DFT results

Na3BO3 (P63/m) by DFT-r2SCAN => net spin moment 0.0 μB/atom
rhombohedral Cu18BeO (R3m) by DFT-r2SCAN => E_form -0.2 eV per atom
orthorhombic CsDyMgSe3 (Cmcm) by DFT-r2SCAN (remark: 4f moments left out) => net spin moment 0.0 μB/atom
orthorhombic RuOsSi4 (Cmce), gap: HSE06, wavelength: 589, thickness: 500 by an independent-particle absorption spectrum (r2SCAN, shifted to HSE06's gap) => computed offset of the absorption edge above E_g 0.74 eV, refractive index at a wavelength of 589 nm 5.00, 589 nm birefringence 0.159
triclinic Ag2HfI2Cl4 (P-1) by r2SCAN+rVV10 => B_0 19 GPa
(1 0 0)-oriented tetragonal Hf4TiN5 surface (I4/m) by DFT-r2SCAN => surface formation energy 2.1 J/m^2
Ti3Os5Ge2 (R-3m), (11-20) surface by DFT-r2SCAN => electron work function 4.7 eV
YbCoGe2 (Cmcm), (131) surface, no spin by DFT-r2SCAN => electron work function 4.2 eV